DFT results

1. NiPtTe10 (C2/m): HSE06 (remark: doubtful: it includes the strain energy of another functional's geometry) energy of mixing from PtTe5 and NiTe5 in the P2/m structure 3.717 meV/atom